Simulation summary

HSE06 predicts that rhombohedral K$_3$NaVCl$_6$ in R$\bar{3}$c, rhombohedral has a calculated min. direct gap of 4.48 eV.

r²SCAN+U gives orthorhombic KCuNiF$_6$ in Imma, orthorhombic a volume per atom of 14.2 A^3/atom.

r2SCAN predicts that tetragonal Rh$_{12}$Ir$_3$Pt in P4/mmm, tetragonal has a resistivity–mean free path product along the worst axis of 5.52 ×10⁻¹⁶ Ω m².

r²SCAN+rVV10 predicts that triclinic C$_9$H$_3$F$_5$O$_2$ in P$\bar{1}$, triclinic has an elastic constant C$_{11}$ of 18.7 GPa, an elastic constant C$_{12}$ of 6.9 GPa, an elastic constant C$_{13}$ of 13.8 GPa, an elastic constant C$_{22}$ of 45.3 GPa, an elastic constant C$_{23}$ of 7.8 GPa and an elastic constant C$_{33}$ of 16.7 GPa.